Computed values

monoclinic Hg$_3$BiI$_3$ [Pm], -4.5% axial strain in the [010] direction; r2SCAN+rVV10; E$_{strain}$: 3.696 meV atom⁻¹; uniaxial normal stress (compression negative): -0.668 GPa